Pb2FeNbO6 in P4/mmm, +3% shear strain between [001] and [100] by PET-OMat-S (machine-learned potential) → ΔE vs. the undeformed cell 2.225 meV per atom, τ 1.924 GPa
NiPt₂CoGe₄ in Pm, monoclinic by r2SCAN → shortest Pt–neighbor distance in the first coordination shell 2.482 Å, distance from Pt to its farthest first-shell neighbor 3.014 Å